First-principles data

* YSc2N (11-20) in R-3m, No. 166, 9.7 Å thick film: v2-sregTM electron work function 3.2 eV